First-principles data

We ran DFT-r2SCAN on an O atom (bonded to 3 Ga; 3.49 Å from the defect) at interstitial H (charge -1; as a hydroxyl; nearest metals Ga at 2.5 Å, Ga at 2.7 Å, In at 2.7 Å, In at 2.7 Å and Zn at 2.8 Å) in amorphous In-Ga-Zn oxide (In:Ga:Zn = 1:4:1) (remark: not checked against measurements; a learned potential made the glass; metals trap two of the electrons, and in HSE06 such forms are almost never as stable as charge +1; includes a lasting rearrangement of the glass; without the cell's charged background, about 0.2 eV higher per unit of positive charge; with the core hole its sign may differ) and found that its initial-state O 1s binding-energy shift (relative to its element's mean in the defect-free film) is 0.59 eV and its initial-state O 1s binding-energy shift (relative to the same atom without the defect) is 0.02 eV.
When a pair made of F incorporated on the O sublattice and S incorporated on the O sublattice (F$_{O}$–S$_{O}$) in α-quartz SiO$_{2}$ (total magnetization (μB): 1 for q = 0, 0 for q = -1, metastable minimum for q = -1) is calculated with DFT-r2SCAN (remark: one charge is never the lowest (negative U); one vibration describes it poorly; from an extrapolated curve; such barriers missed their lab check, and real ones can be far lower), the classical capture barrier from the configuration-coordinate curves (hole capture at charge -1) is 1.17 eV.
When O-vacancy defect near the interface between Al$_{2}$SiO$_{5}$ and GaN(0001) (1.1 Å into a-Al$_{2}$SiO$_{5}$, interface 2 = N-face (000$\bar{1}$) GaN in contact with Al$_{2}$SiO$_{5}$, site bonded to 2 Al + 1 Si) is calculated with DFT-HSE06 (remark: one site in one model; a lower structure may be missing; this method missed its lab check), the transition level above valence band of GaN (+2/0) is 2.45 eV, the transition level below conduction band of GaN (+2/0) is 0.76 eV, the transition level above valence band of amorphous Al2SiO5 (+2/0) is 3.38 eV and the transition level below conduction band of amorphous Al2SiO5 (+2/0) is 2.33 eV.
When nitrogen vacancy near the Si$_{3}$N$_{4}$/Si(111) interface (5.4 Å deep in the a-Si$_{3}$N$_{4}$ layer measured from interface 1, bonded to 3 Si) is calculated with TASK (remark: one site in one model; the defect moves or rebonds away from this site; the same calculation in HSE06 missed its lab check), the transition level above valence band of Si (+1/-1) is 0.24 eV.
When SiH$_{2}$Cl$_{2}$ adsorbate on a substrate-free MoSe$_{2}$ monolayer (0.66 intact molecules per nm²) is calculated with RPBE-D3//r²SCAN+rVV10 (remark: not checked against measurements), the adsorption energy (negative if bound) is -0.38 eV.
We ran ωB97M-V//ωB97X-D3(BJ) on the silylation channel of the gas-phase CuI + SiHCl$_{3}$ reaction leading to Cu(SiCl$_{3}$) + HI (remark: not checked against measurements) and found that its reaction enthalpy at 298 K is 93.6 kJ/mol, its Gibbs energy of reaction at 100 °C and 1 bar is 94.9 kJ/mol, its Gibbs energy of reaction at 200 °C and 1 bar is 95.5 kJ/mol, its Gibbs energy of reaction at 300 °C and 1 bar is 96.0 kJ/mol and its Gibbs energy of reaction at 400 °C and 1 bar is 96.6 kJ/mol.
When a Be interstitial (Be$_{i}$) in rutile GeO$_{2}$ (#136) (most stable configuration on the diffusion path) is calculated with DFT-PBEsol (remark: not checked against measurements), the relaxation volume (charge +2, Fermi level at the valence band top) is 7.6 Å³ and the relaxation volume (charge +2, Fermi level at the conduction band bottom) is 24.0 Å³.
We ran r²SCAN+rVV10 on ZrCp(NMe2)3 adsorbed on bare hexagonal La2O3(0001) (0.83 intact molecules per nm²) and found that its shortest bond from adsorbate N to surface La is 2.73 Å, its shortest bond from adsorbate Zr to surface O is 2.09 Å, its largest change in Zr-N bond length on adsorption is 0.138 Å, its largest change in Zr-C bond length on adsorption is 0.117 Å and its largest change in C-N bond length on adsorption is 0.013 Å.